Calculated properties

1. CuCoSr2P2 in No. 187: HSE06 hybrid DFT theoretical direct gap E_g^dir 0.11 eV
2. NiPtO3 in R-3: HSE06 hybrid DFT theoretical direct gap E_g^dir 3.61 eV, theoretical band gap including spin-orbit coupling 3.48 eV
3. NpRb2O2Br4 in No. 12: HSE06 hybrid DFT theoretical direct gap E_g^dir 2.73 eV
4. Fr4H3F in No. 221: HSE06 hybrid DFT theoretical direct gap E_g^dir 2.67 eV, theoretical band gap including spin-orbit coupling 2.63 eV, theoretical direct gap E_g,dir with spin-orbit coupling included 2.63 eV
5. GaPSe4 in No. 112: r2SCAN+rVV10 theoretical direct gap E_g^dir 1.87 eV
6. NiHgNa2F7 in No. 74: r2SCAN+U theoretical direct gap E_g^dir 1.52 eV, theoretical band gap including spin-orbit coupling 1.49 eV
7. C6H8N10 in P21/c: HSE06 hybrid DFT theoretical direct gap E_g^dir 3.98 eV, theoretical band gap including spin-orbit coupling 3.86 eV
8. ScKCl2F2 in No. 123: HSE06 hybrid DFT theoretical direct gap E_g^dir 6.14 eV, theoretical band gap including spin-orbit coupling 6.09 eV
9. Cs3Ba2PaS6 in C2/m: HSE06 hybrid DFT theoretical direct gap E_g^dir 3.38 eV, theoretical band gap including spin-orbit coupling 3.27 eV, theoretical direct gap E_g,dir with spin-orbit coupling included 3.28 eV
10. AgCu2F5 in Cmcm: HSE06 hybrid DFT theoretical direct gap E_g^dir 3.14 eV
11. C8H6ClNO3 in No. 78: HSE06 hybrid DFT theoretical direct gap E_g^dir 5.33 eV, theoretical band gap including spin-orbit coupling 5.16 eV
12. Pt2RbTe3 in No. 166: r2SCAN+rVV10 theoretical direct gap E_g^dir 0.66 eV, theoretical band gap including spin-orbit coupling 0.47 eV
13. ordered Rb0.5Na1.5AgBi in No. 6: HSE06 hybrid DFT theoretical direct gap E_g^dir 0.86 eV, theoretical band gap including spin-orbit coupling 0.39 eV, theoretical direct gap E_g,dir with spin-orbit coupling included 0.39 eV
14. TiF4 in No. 15: HSE06 hybrid DFT theoretical direct gap E_g^dir 7.30 eV, theoretical band gap including spin-orbit coupling 7.25 eV
15. BiKIF3 in No. 12: r2SCAN meta-GGA theoretical direct gap E_g^dir 3.55 eV, theoretical band gap including spin-orbit coupling 2.51 eV
16. Rb2Cu3NpF12 in C2: r2SCAN+U+rVV10 theoretical direct gap E_g^dir 1.46 eV, theoretical band gap including spin-orbit coupling 1.25 eV